Simulation summary

amorphous InGaZnO4 of low density (5.24 g/cm³), O atom (neighbours Ga at 1.84 Å (which has 4 O), In at 2.08 Å (5 O), In at 2.18 Å (5 O)), defect-free, quenched sample 6 by HSE06 ΔSCF on r2SCAN geometries (remark: not checked against measurements; a learned potential made the glass) → core-level O 1s binding-energy shift (relative to its element's mean in the defect-free film) 0.42 eV
clean (0001) facet of Ru, reaction [C6H17N2Si]* + Ti(NMe2)4 → NMe2* + [C6H17N2Si]Ti(NMe2)3* (Ti(NMe2)4 = tetrakis(dimethylamido)titanium) at a full inhibitor layer of bis(dimethylamino)dimethylsilane (bound by SiMe2(NMe2)2 → SiC6H17N2* + ½ H2; 1.9 per nm²), lateral cell area 1.57 nm², under 10 Pa of gas by transition-state theory on optB88-vdW//r2SCAN+rVV10 (remark: not checked against measurements; from a constrained structure, not a true saddle; the final products' energy is unknown; with estimated vibrations) → log10 of the net rate per site in s⁻¹, ignoring competing reactions (150 °C) -34.3, log10 of the net rate per site in s⁻¹, ignoring competing reactions (250 °C) -29.1, log10 of the net rate per site in s⁻¹, ignoring competing reactions (350 °C) -25.5
anatase titanium dioxide, interstitial Pd by DFT-r2SCAN (remark: the spin is unsure; a lower state may be missing) → unpaired electrons (charge +4) 0.0, unpaired electrons (charge +2) 0.0, unpaired electrons (charge +1) 1, unpaired electrons (charge 0) 0.0, local moment on the Pd atom (charge +1, in its PAW sphere) 0.62 μB
gaseous LuH2, name: lutetium dihydride by ωB97M-V//ωB97X-D3(BJ) → Lu 6s share of the orbital emptied by vertical ionization 49 %, Lu 5d share of the orbital emptied by vertical ionization 19 %, H 1s share of the orbital emptied by vertical ionization 12 %, share of the orbital emptied by vertical ionization that lies outside the free atoms' occupied shells 20 %, root-mean-square radius of the orbital emptied by vertical ionization 1.9 Å